formula, space group, system, functional, remark, defect concentration for a 10% reduction in lattice thermal conductivity at 300 K [per cm³], defect concentration for a 50% reduction in lattice thermal conductivity at 300 K [per cm³]
3C-silicon carbide, F-43m, "magnesium interstitial (Mg_i), charge state +2, free-carrier scattering neglected", r2SCAN + T-matrix and Boltzmann transport, this method missed its lab check on dopants that give free carriers; the defect's scattering is probably a little low; may not be converged in the phonon mesh, 7e+18, 1.4e+20